Simulation summary

r2SCAN+rVV10 gives the (121) facet of SnBa3O (Imma, #74) (terminated by 2 Ba, with Ba2Sn2O2 beneath) an outer atoms move out from slab middle (Ba) of -0.38 Å.
HSE06 hybrid DFT gives the (20-1) facet of zinc diazide (C2, #5) (terminated by a half layer of N, with N beneath, from the bulk band edges) an ionization potential of 7.45 eV.